ScFe$_6$Sn$_4$Ge$_2$ in P6/mmm
functional: GGA-PBEsol
current weighted mean free path at 300 K: 1.9 nm
size of the currents spin polarisation: 0.0 %

EuTl3 in P63/mmc
functional: GGA-PBEsol
current weighted mean free path at 300 K: 4.8 nm
size of the currents spin polarisation: 0.0 %

Gd2Co2Al in Immm
functional: GGA-PBEsol
current weighted mean free path at 300 K: 3.0 nm
currents spin polarisation towards the majority: -8 %

EuCo$_2$Si$_2$ in I4/mmm
functional: GGA-PBEsol
current weighted mean free path at 300 K: 12 nm
currents spin polarisation towards the majority: 31 %

Fe$_2$Ir in Cmcm
functional: GGA-PBEsol
current weighted mean free path at 300 K: 5.6 nm
currents spin polarisation towards the majority: 63 %

Rh$_2$FeAl in Fm$\bar{3}$m
functional: GGA-PBEsol
current weighted mean free path at 300 K: 48 nm
currents spin polarisation towards the majority: 96 %

Sc2Fe3Si in P63/mmc
functional: GGA-PBEsol
current weighted mean free path at 300 K: 5.4 nm
size of the currents spin polarisation: 0.0 %

MnB$_4$ in Pnnm
functional: GGA-PBEsol
current weighted mean free path at 300 K: 12 nm
size of the currents spin polarisation: 0.0 %

FeNiPt$_4$ in Cmmm
functional: GGA-PBEsol
current weighted mean free path at 300 K: 31 nm
currents spin polarisation towards the majority: 71 %

CrRh$_2$Te$_4$ in C2/m
functional: GGA-PBEsol
current weighted mean free path at 300 K: 3.7 nm
size of the currents spin polarisation: 0.0 %

MnCoGa$_2$ in P4/mmm
functional: GGA-PBEsol
current weighted mean free path at 300 K: 18 nm
currents spin polarisation towards the majority: 52 %

Fe$_5$B$_2$ in Cmmm
functional: GGA-PBEsol
current weighted mean free path at 300 K: 8.3 nm
currents spin polarisation towards the majority: 52 %

FeIr$_4$ in I4/m
functional: GGA-PBEsol
current weighted mean free path at 300 K: 4.0 nm
size of the currents spin polarisation: 0.0 %

CoNi$_7$ in Fm$\bar{3}$m
functional: GGA-PBEsol
current weighted mean free path at 300 K: 68 nm
currents spin polarisation towards the majority: 88 %